Computed values

Formula  System  Functional  Remark  E_ads for reactive adsorption from the gas phase (negative if exothermic) [eV]
SiMe3(OH) adsorbed on hydroxylated monoclinic ZrO2(-111), with 4.5 bridging OH per nm²  coverage 0.75 per nm², reacted: split into SiC3H9O (on Zr) and H (on O), 1 O-H bond opened  rev-vdW-DF2//r2SCAN+rVV10  not checked against measurements; other products may be lower  -1.47